First-principles data

Ti$_{5}$Cr$_{2}$N$_{7}$ in C2/m, C2/m order with 33% unlike pairs | SevenNet-0 (machine-learned potential) | energy per atom referenced to the C2/m-ordered phase with 38% unlike pairs 7.391 meV atom⁻¹